Calculated properties

According to PBEsol, vacancy-assisted diffusion of substitutional F on O sites in α-quartz germanium oxide in #152 (path: the lowest for long-range travel, charge +1) (remark: a rival form or path lies close; not checked against measurements) has a ΔP_min, lowest principal value of the transition-state elastic dipole tensor less the orientational average of the ground-state one (P > 0 for expansion) of -6.3 eV, an intermediate principal component of the activation elastic dipole, saddle point minus orientation-averaged ground state (positive if it expands the crystal) of -0.5 eV and a ΔP_max, largest principal elastic dipole of the transition state after subtracting the orientation-averaged ground-state dipole (positive for dilatation of the crystal) of 0.7 eV.

At the PBEsol level, Ni interstitial migration in 2H-aluminum nitride (path: the lowest for long-range travel within one plane, charge 0) (remark: not checked against measurements) shows a ΔP_min, lowest principal value of the transition-state elastic dipole tensor less the orientational average of the ground-state one (P > 0 for expansion) of -2.8 eV, an intermediate principal component of the activation elastic dipole, saddle point minus orientation-averaged ground state (positive if it expands the crystal) of 2.9 eV and a ΔP_max, largest principal elastic dipole of the transition state after subtracting the orientation-averaged ground-state dipole (positive for dilatation of the crystal) of 3.8 eV.

According to HSE06, vanadium interstitial migration in c-silicon (path: the lowest for long-range travel, charge +2) (remark: the same calculation in r2SCAN missed its lab check) has a ΔP_min, lowest principal value of the transition-state elastic dipole tensor less the orientational average of the ground-state one (P > 0 for expansion) of 1.3 eV, an intermediate principal component of the activation elastic dipole, saddle point minus orientation-averaged ground state (positive if it expands the crystal) of 5.9 eV and a ΔP_max, largest principal elastic dipole of the transition state after subtracting the orientation-averaged ground-state dipole (positive for dilatation of the crystal) of 6.6 eV.

According to r2SCAN, Mg migration by the vacancy mechanism in hcp Ru in P63/mmc (path: the lowest for long-range travel, on Ru's site, paired with a vacancy of Ru) (remark: a rival form or path lies close; the same calculation in PBEsol missed its lab check) has a ΔP_min, lowest principal value of the transition-state elastic dipole tensor less the orientational average of the ground-state one (P > 0 for expansion) of -1.1 eV, an intermediate principal component of the activation elastic dipole, saddle point minus orientation-averaged ground state (positive if it expands the crystal) of -0.7 eV and a ΔP_max, largest principal elastic dipole of the transition state after subtracting the orientation-averaged ground-state dipole (positive for dilatation of the crystal) of 11.9 eV.

At the r2SCAN level, vacancy-assisted diffusion of substitutional Re on Co sites in fluorite-type cobalt disilicide (path: the lowest for long-range travel) (remark: not checked against measurements) shows a ΔP_min, lowest principal value of the transition-state elastic dipole tensor less the orientational average of the ground-state one (P > 0 for expansion) of -0.4 eV, an intermediate principal component of the activation elastic dipole, saddle point minus orientation-averaged ground state (positive if it expands the crystal) of 4.4 eV and a ΔP_max, largest principal elastic dipole of the transition state after subtracting the orientation-averaged ground-state dipole (positive for dilatation of the crystal) of 11.0 eV.

At the HSE06 level, vacancy-assisted diffusion of substitutional Ti on In sites in cubic indium(III) phosphide in #216 (path: the lowest for long-range travel, charge -2) (remark: the same calculation in r2SCAN missed its lab check) shows a ΔP_min, lowest principal value of the transition-state elastic dipole tensor less the orientational average of the ground-state one (P > 0 for expansion) of -2.9 eV, an intermediate principal component of the activation elastic dipole, saddle point minus orientation-averaged ground state (positive if it expands the crystal) of -0.6 eV and a ΔP_max, largest principal elastic dipole of the transition state after subtracting the orientation-averaged ground-state dipole (positive for dilatation of the crystal) of 4.0 eV.

At the RPBE level, H interstitial migration in tantalum metal (Ta) in #229 (path: the lowest for long-range travel) (remark: the same calculation in PBEsol missed its lab check) shows a ΔP_min, lowest principal value of the transition-state elastic dipole tensor less the orientational average of the ground-state one (P > 0 for expansion) of -1.3 eV, an intermediate principal component of the activation elastic dipole, saddle point minus orientation-averaged ground state (positive if it expands the crystal) of 0.5 eV and a ΔP_max, largest principal elastic dipole of the transition state after subtracting the orientation-averaged ground-state dipole (positive for dilatation of the crystal) of 1.4 eV.

At the HSE06 level, Si interstitial migration in bixbyite indium sesquioxide (path: the lowest for long-range travel, charge +4) (remark: not checked against measurements) shows a ΔP_min, lowest principal value of the transition-state elastic dipole tensor less the orientational average of the ground-state one (P > 0 for expansion) of -18.7 eV, an intermediate principal component of the activation elastic dipole, saddle point minus orientation-averaged ground state (positive if it expands the crystal) of -1.8 eV and a ΔP_max, largest principal elastic dipole of the transition state after subtracting the orientation-averaged ground-state dipole (positive for dilatation of the crystal) of -0.3 eV.